Calculated properties

At the HSE06 ΔSCF on r2SCAN+rVV10 geometries level, an N atom (bonded to 2 C and Ti) of intact adsorbed Ti(NMe2)4 on bare β-Si3N4(0001) (coverage 0.67 per nm²) (remark: its lab check passed, but had no case like this; the surface is metastable, as it has a lower form; at best metastable, as a reacted form is lower; less sure, as electrons probably drifted into a level that the hole pulls down) shows a core-level N 1s binding energy (from the vacuum level of the adsorbate-free surface, calibrated to one measured line) of 405.06 eV and a core-level N 1s binding-energy shift (relative to the substrate's own line) of 2.41 eV.

At the r2SCAN+rVV10 level, the reaction Si-O + NH3 → Si-NH2 + H-O of one molecule with one Si-O bond in non-crystalline HfSiO4 (attack on Si bonded to 4 O, cleaving one typical 1.62 Å bond to O that bridges 2 Si at 138°) (remark: not checked against measurements; a learned potential made the glass; other bonds change too; the search is unsure in glasses with a metal) shows an energy of the molecule beside the bond before it reacts (relative to the free gas and the empty glass) of -0.18 eV.

At the HSE06 level, a ruthenium interstitial (Ru_i) in WO3 (tungsten trioxide) in P21/c (each chemical potential set to the energy per atom of the pure element) (remark: a lower state may be missing; an unsure finite-size correction; a hybrid suits this metal reservoir poorly; not checked against measurements) shows a formation energy with Fermi level at valence band top (charge +6) of -10.31 eV.

At the r2SCAN+rVV10//rev-vdW-DF2 level, the reaction Ni(iPr-dad)2* → Ni(CH3CH(CH3)NCHCHNC(CH3)CH3)(iPr-dad)* + H* on Ni/Si-terminated NiSi(111) precovered with 3.9 I per nm² (1.54 nm² cell, iPr-dad: 1,4-diisopropyl-1,4-diazabutadiene) (remark: the same calculation in rev-vdW-DF2 missed its lab check on clean surfaces' barriers; it binds differently on the clean surface) shows an energy of the transition state less that on the clean surface, both relative to the gas of 0.96 eV.

At the rev-vdW-DF2 level, CHC(CF3)O* on Rh(100) shows a shortest bond from adsorbate C to surface Rh of 1.99 Å, a shortest bond from adsorbate O to surface Rh of 2.08 Å, a C-H bond length within the adsorbate of 1.10 Å, a longest C-C bond length within the adsorbate of 1.53 Å, a C-O bond length within the adsorbate of 1.35 Å and a longest C-F bond length within the adsorbate of 1.36 Å.

According to r2SCAN+rVV10, a single H atom on free-standing monolayer 1H-MoS2 with O substituting one S in the top layer (remark: the atom probably desorbs more easily than it passes) has a zero-point correction to the barrier to pass through the sheet from where it lands (from above) of -0.15 eV.

According to harmonic transition-state theory on RPBE//rev-vdW-DF2, the reaction NH2N* → NH2* + N* on Ir(100) has a log10 of the forward rate constant in s⁻¹ (200 °C) of 5.6, a log10 of the forward rate constant in s⁻¹ (300 °C) of 6.7, a log10 of the forward rate constant in s⁻¹ (400 °C) of 7.5 and a log10 of the backward rate constant in s⁻¹ (300 °C, per site at unit coverages) of -2.0.

According to HISS, an N vacancy near the interface of Si3N4 on Si(111) (4.5 Å into the amorphous Si3N4 from interface 1, at a site bonded to 3 Si) (remark: one site in one model; the same calculation in HSE06 missed its lab check) has an effective correlation energy U (charge 0) of -1.00 eV.

At the r2SCAN level, AlN (wurtzite), Sr content 25% and Sn content 25% of cation sites (zero stress, single Al24Sr12Sn12N48 SQS, monodomain state) (remark: not checked against measurements; the gap is narrow, which makes responses unsure) shows an elastic constant C11 of 185 GPa, an elastic constant C12 of 92 GPa, an elastic constant C13 of 79 GPa, an elastic constant C33 of 204 GPa and an elastic constant C44 of 57 GPa.

At the r2SCAN+rVV10 level, the etch step (*Ge)GeH2F + HF(g) → *GeH + GeH2F2(g) (HF breaking the last Ge-Ge back bond) on Ge(111), with one H on each top Ge atom (1.25 nm² cell) (remark: this method missed its lab check on barriers) shows an activation barrier (from the adsorbed state) of 1.73 eV, a transition-state energy (relative to the separated reactants) of 1.29 eV and a reverse barrier (from the adsorbed products) of 1.47 eV.

At the HSE06 level, an O vacancy near the interface of a ZrO2 and SiO2 bilayer on Si(001), ZrO2 outermost (1.0 Å from the second SiO2/ZrO2 interface, numbered 3, into amorphous ZrO2, 1 Si + 2 Zr bonded) (remark: one site in one model) shows a net spin moment (charge state 0) of 0.00 μB and a shortest distance across the vacancy, Si-Zr (charge state 0) of 3.08 Å.

According to r2SCAN, arsenic at the lanthanum position (As_La) in C-type lanthanum oxide (at the 8a Wyckoff position with 6 O nearest neighbours, average distance 2.45 Å) has a Bader charge of the As atom (defect charge +2) of 2.76 e and a Bader charge of the As atom (defect charge 0) of 1.73 e.

According to DD-RSH-CAM, a tungsten interstitial (W_i) in inverse spinel zinc orthostannate in P4122 (remark: the guest may have taken a host atom's site; this charge state isn't settled) has a distance from the W atom to its nearest neighbour, O (charge +6) of 1.80 Å, a distance from the W atom to its nearest neighbour, O (charge +5) of 1.87 Å and a distance from the W atom to its nearest neighbour, O (charge +4) of 1.95 Å.

According to PBE0-D3(BJ)//ωB97X-D3(BJ), the gas-phase ion-pair formation e⁻ + AsH(NMe2) → AsH⁻ + NMe2⁺ (rearranged) + e⁻ (remark: not checked against measurements) has a thermochemical threshold energy at 0 K of 7.18 eV.

According to HSE06, selenium at the oxygen position (Se_O) in monoclinic zirconia in P21/c (charge +3, spin 1/2, on the O site with 3 Zr at a mean 2.09 Å, about C1 symmetry, nucleus: O with 3 Zr at 2.07 to 2.18 Å, 2.49 Å from the atom with the most spin) (remark: this charge is never the stable one) has a principal ¹⁷O hyperfine value (smallest in size) of -9.92 MHz, a principal ¹⁷O hyperfine value (middle in size) of -10.1 MHz, a principal ¹⁷O hyperfine value (largest in size) of -76.2 MHz and a core-polarization part of the isotropic ¹⁷O hyperfine coupling of 18.7 MHz.

At the r2SCAN+rVV10 level, a polar Pca2_1 Hf0.5Zr0.5O2(001) slab between the (111) faces of two silver electrodes shorted together (8 cation planes thick, ordered alloy, fcc Ag strained to fit the film, abrupt single-domain model, polarization counted from cubic fluorite, polarized from bottom to top, with one O moved from the film's outermost layer into the electrode at the top interface, one per 79 Å², neutral cell, planes counted from the interface that the polarization points away from) (remark: not checked against measurements) shows a defect-induced band shift relative to the Fermi level in cation plane 7 of -0.19 eV and a defect-induced band shift relative to the Fermi level in cation plane 8 of -0.14 eV.